crystal & case & method & remark & log10 of the uptake rate on Ru(0001) over that on hydroxylated Si3N4 (150 °C) \\
\hline
unterminated Ru(0001) vs. β-Si₃N₄(0001) functionalized with OH at 6.0/nm² and NH at 6.0/nm² & initial uptake of tricarbonyl(trimethylenemethane)ruthenium after the inhibitor acetic acid (100 Pa; a layer with a one-molecule gap in each cell wherever it stays), precursor partial pressure 10 Pa & transition-state theory on rev-vdW-DF2//r2SCAN+rVV10 (no better than guessing on published processes) & this method missed its lab check on sticking probabilities; first steps on ideal surfaces, not a film's selectivity; the slab has a lower form; this approach missed its lab check on selectivity; uptake on Ru(0001) is rough; uptake on hydroxylated Si3N4 may be too low & -11.4 \\